Computed values

single Pb atom adsorbed on Cu(110); transition-state theory on RPBE with r2SCAN+rVV10's prefactor (remark: the same calculation in r2SCAN+rVV10 missed its lab check on barriers; the prefactor is assumed, and may be tenfold off); atomic exchange rate per path, adatom with surface atom, at 25 °C 790000 s⁻¹; atomic exchange rate per path, adatom with surface atom, at 100 °C 1.4e+07 s⁻¹; atomic exchange rate per path, adatom with surface atom, at 250 °C 3.4e+08 s⁻¹; atomic exchange rate per path, adatom with surface atom, at 400 °C 2.1e+09 s⁻¹
single Co adatom on the Mo(110) surface whose outermost layer is one-quarter Pb; transition-state theory on PBEsol with r2SCAN+rVV10's prefactor (remark: not checked against measurements; the adatom is metastable, as it's lower once it enters or rearranges the surface; the added element's arrangement is assumed; the prefactor is assumed, and may be tenfold off); atomic exchange rate per path, adatom with surface atom, at 25 °C 1.4e-06 s⁻¹; atomic exchange rate per path, adatom with surface atom, at 100 °C 0.0072 s⁻¹; atomic exchange rate per path, adatom with surface atom, at 250 °C 120 s⁻¹; atomic exchange rate per path, adatom with surface atom, at 400 °C 26000 s⁻¹